DFT results

crystal; symmetry; case; theory; remark; result
Ba2Pt2Ag; Immm; (011) surface, ending in Ag over Pt; r2SCAN; -; work function 3.45 eV
Ni0.75Sn0.25O; No. 1; chemically disordered alloy; r²SCAN+U; The cell didn't keep the structure that is given, since its atoms moved up to 2.6 Å from their sites and it was strained by 18%, so its values are those of a distorted form; formation energy -1.11 eV per atom
AlTa2O6; P42/mnm; (001) surface, ending in TaO2 over AlO2; r2SCAN; -; tensile surface stress averaged over directions -0.1 N/m
InScS2; No. 166; scandium-site nickel (Ni_Sc); r²SCAN with HSE06 band edges; further charges may be stable; "transition level above valence band (-1/-3) 0.34 eV; transition level below conduction band (-1/-3) 0.49 eV"
ZnBeTe2; I-42d; (102) surface, ending in Te over Zn2Be2Te2; r²SCAN+rVV10; -; surface energy 0.51 J/m²
PdGeS3; No. 12; germanium-site antimony (Sb_Ge); r²SCAN+rVV10 with HSE06 band edges; -; "zero phonon line (hole capture at charge 0) 1.28 eV; relaxation energy (hole capture at charge 0) 0.38 eV; mean phonon energy (hole capture at charge 0) 21 meV; lower bound on the Huang Rhys factor (hole capture at charge 0) 18.2; classical barrier to nonradiative capture (hole capture at charge 0) 0.53 eV; emission peak if radiative (hole capture at charge 0) 0.90 eV"
ScCuSrS3; No. 63; strontium-site lithium (Li_Sr); r²SCAN with HSE06 band edges; -; "transition level above valence band (0/-1) 0.03 eV; transition level below conduction band (0/-1) 1.86 eV"
melilite-type BeCa2Si2O7 (101); -; outermost layer O, subsurface Ca, 2 O, Si and BeO, from the bulk band edges; HSE06; -; ionization energy 7.65 eV
ilmenite lithium metaniobate; -; lithium-site holmium (Ho_Li); HSE06; "further charges may be stable; 4f levels left out"; "transition level above valence band (+2/0) 4.31 eV; transition level below conduction band (+2/0) 1.19 eV"
DyAsTe (001); No. 62; outermost layer Dy, subsurface Te, from the bulk band edges; HSE06; 4f levels left out; electron affinity 4.00 eV
chalcopyrite zinc silicon diarsenide; -; zinc-site neodymium (Nd_Zn); r²SCAN with HSE06 band edges; 4f levels left out; "transition level above valence band (+1/0) 1.49 eV; transition level below conduction band (+1/0) 0.28 eV; transition level above valence band (0/-1) 1.58 eV; transition level below conduction band (0/-1) 0.19 eV"
bismuth disulfide (001); No. 12; outermost layer S, subsurface S and Bi, from the bulk band edges; r²SCAN+rVV10; -; ionization energy 5.92 eV
CuZn2GaS4; I-42m; Ga on Zn's site; r²SCAN with HSE06 band edges; further charges may be stable; "unpaired electrons (charge +1) 0.00; unpaired electrons (charge 0) 1"
CuPtSr2P2 (10-11); No. 187; outermost layer a half layer of Sr, subsurface Pt; r2SCAN; -; work function 3.17 eV
MgBa4Si2N6; No. 70; silicon-site aluminum (Al_Si), in the growth environment that most promotes this defect; r²SCAN with HSE06 band edges; further charges may be stable; "formation energy with Fermi level at valence band top (charge +1) 1.34 eV; formation energy with Fermi level at valence band top (charge 0) 1.23 eV; formation energy with Fermi level at valence band top (charge -1) 1.82 eV"
zinc blende gallium monoarsenide; No. 216; arsenic-site nitrogen complexed with gallium-site boron (N_As–B_Ga); HSE06; -; "metastable transition level above valence band (0/-1) 1.16 eV; metastable transition level below conduction band (0/-1) 0.19 eV"